Computed values

formula  space group  case  functional  largest paramagnetic-state d-shell local moment at long times [Bohr magnetons]  max. instantaneous d moment [Bohr magnetons]  m*/m$_{band}$
1T-vanadium ditelluride  -  -  PBEsol+DMFT  1.073  2.152  2.027
tetragonal AgRh$_{2}$Y$_{3}$  P4/mmm, no. 123  -  PBEsol+DMFT  0.069  1.190  1.051
tetragonal Co$_{4}$Si  I4/m, no. 87  -  PBEsol+DMFT  0.471  1.502  1.806
tetragonal Ir$_{3}$Fe  P4/mmm, no. 123  under biaxial strain of +1.5% in the (001) plane  PBEsol+DMFT  0.933  2.090  1.475